Computed values

[DFT (PBEsol)] clean, 2×1-reconstructed (001) face of silicon, band of the wag of GeH2 bonded to two Ge (one mode per cell) at the reacting site after the step Ge2H6(g) → Ge2H5* + H* (at the two atoms of one dimer (bare Si and bare Ge)), A_cell = 2.4 nm² (remark: not checked against measurements; the product may have lower forms): surface-normal component of the infrared intensity per cell = 4.0 km/mol
[hybrid DFT (HSE06)] 4H-carborundum in P6_3mc, nearest-neighbor Va_Si–Cl_C pair, on a hexagonal C lattice site and a quasi-cubic Si lattice site, total spin moment 2 μB in the +1 charge state and 1 μB in the 0 charge state (remark: the spin is unsure; such energies were too low in their lab check): vertical emission energy for radiative electron capture at charge state +1 = 1.32 eV, optical ionization energy (vertical) for electron detrapping from charge 0 = 1.97 eV, vertical emission energy for radiative capture of a hole by the defect in charge state 0 = 1.17 eV, vertical optical transition energy for hole ionization at q = +1 = 1.82 eV
[r2SCAN+rVV10 on rev-vdW-DF2 geometries] bare Ni(111) substrate, ordered monolayer of the alkyne C10H18 (R-C≡CH → RCC* + ½ H2, R = octyl), 1-molecule cell, 4.81 molecules/nm² (remark: not checked against measurements): energy change per molecule on reaction of the gas with the uncoated surface (negative if energy is released) = -2.60 eV, work function of the bare surface = 5.00 eV
[PBEsol ΔSCF on r2SCAN+rVV10 geometries] bare β-Si3N4(0001), Si atom (in Cl4Si2; bonded to 3 Cl and Si, and to N of the surface) of reacted Si2Cl6 (split into Cl4Si2 (on N and Si) and 2 × Cl (on Si)), coverage 0.67 per nm² (remark: not checked against measurements; the surface is metastable, as it has a lower form; other products may be lower): chemical shift ΔEb of the silicon 2p3/2 binding energy relative to silicon bonded to 3 chlorine atoms and to silicon in Si2Cl6 vapour = -0.72 eV
[r2SCAN+rVV10] amorphous SiO2 with 1.4 × 10¹⁴ free OH groups/cm², etch step (*O)SiF3 + HF(g) + H2O(g) → *OH + H2O(g) + SiF4(g) (HF breaking the last Si-O back bond, with H2O as the proton's relay; once the site has reacted with 2 HF), scission of the 1.59 Å bond at the Si with starting bonds Si-F 1.56, 1.57, 1.58 Å and Si-O 1.59 Å, in-plane cell area 1.45 nm² (remark: one patch of a glass that a learned potential made; one site of one small amorphous model; the surface is metastable, as it has a lower form): ZPE correction to Ea (adsorbed state → TS) = -0.03 eV, transition-state ZPVE relative to that of the separated reactants = 0.16 eV, zero-point vibrational energy (ZPVE) correction to the coadsorption energy of the two unreacted molecules = 0.18 eV, ZPE contribution to the overall reaction energy (reactants and products both separated) = 0.08 eV
[HSE06 ΔSCF on r2SCAN+rVV10 geometries] fluorinated monoclinic HfO2(001), with 7.6 bridging F per nm², Cl atom (bonded to Cl, and to Hf of the surface) of intact adsorbed Cl2, coverage 0.95 per nm² (remark: its lab check passed, but had no case like this; one of several forms of this termination; the surface is metastable, as it has a lower form; less sure, as electrons probably drifted into a level that the hole pulls down): EB(Cl 2p3/2) (adsorbate-free surface E_vac = 0, calibrated to one experimental line) = 207.13 eV
[DFT (r2SCAN)] a-In–Ga–Zn–O with cation ratio In:Ga:Zn = 10:1:1, In atom (with a share of the trapped electrons; neighbours O at 2.05, 2.21, 2.36 and 2.43 Å; nearest metal Ga at 2.70 Å; 1.79 Å from the defect) at an O vacancy holding one H (charge -1; as H on metal; the missing O was bonded to 3 In and 1 Ga; nearest metals In at 1.8 Å, Ga at 1.9 Å, In at 2.4 Å, In at 2.8 Å and In at 3.4 Å) (remark: such values missed their lab check, which had only other elements; a learned potential made the glass; it may ionize in a larger cell; metals trap two of the electrons, and in HSE06 such forms are almost never as stable as charge +1; the sign means little, as η is near 1): indium-115 quadrupolar coupling C_Q = -328 MHz, quadrupolar asymmetry = 0.89
[DFT (PBEsol)] P diffusion along the coincidence interface of Cu(111) with β-Si3N4(0001), surface cell ratio 9:1, misorientation 0°, ε1 = -0.3% and ε2 = -0.3% in Si3N4 (remark: the same calculation in r2SCAN missed its lab check; an idealized interface): vacancy-mediated migration barrier of substitutional P on Cu sites along [-101], as an P–vacancy pair = 1.00 eV, vacancy-mediated migration barrier of substitutional P on Cu sites along [1-21], as an P–vacancy pair = 1.00 eV
[DD-PBE0 on HSE06 geometries] theta-aluminium oxide, nearest-neighbor Va_Al–Hf_Al pair, charge 0, spin 1, on the Al site with 4 O at a mean 1.77 Å and the Al site with 4 O at a mean 1.77 Å, about Cs symmetry, nucleus: Al with 6 O at 1.86 to 2.02 Å, 1.89 Å from the atom with the most spin, mean of 2 alike (remark: the ground state is unsure; the isotropic part lacks core polarization): isotropic component of the aluminum-27 hyperfine interaction = -11.1 MHz, b(²⁷Al) = (A∥ − A_iso)/2 = 0.58 MHz
[DFT (LDA)] O-deficient Mg-doped monoclinic ZrO2 (P21/c), 3.12% of cations replaced by Mg, 1.56% of O sites vacant to balance the dopant and 3.12% more vacant and uncompensated, stress-free, Zr31MgO61 SQS supercell, one configuration (remark: not checked against measurements): shortest lattice parameter of the pseudocubic cell = 5.091 Å, intermediate axis length of the pseudocubic unit cell = 5.156 Å, largest pseudocubic lattice parameter = 5.243 Å
[r2SCAN+rVV10 on rev-vdW-DF2 geometries] bare Ir(111), ordered monolayer of the thiol C11H24S (R-SH → RS* + ½ H2, R = undecyl), 5.24 molecules per nm², 1 per cell (remark: not checked against measurements): work function of the bare surface = 5.64 eV
[rev-vdW-DF2] Ni(cyclo[CCHCHCHCH])(NO) adsorbed on Ni/Si-terminated NiSi(010) (axes b < a < c) (remark: an adsorbate's ring lies on the surface, and has nearly left its metal): largest C-C bond length inside the adsorbate = 1.51 Å, Ni-C bond length of the adsorbed species = 2.33 Å, Ni-N bond length of the adsorbed species = 1.82 Å, N-O bond length of the adsorbed species = 1.48 Å